[PET-OMAD-S (machine-learned potential)] monoclinic SrIn4Bi2 (space group C2/m), lattice fixed to that of BaIn4Bi2 (remark: doubtful: it relaxed to a cell whose proportions differ from the given one's by over 8%; without LO-TO splitting): top zone-centre optical mode = 116 1/cm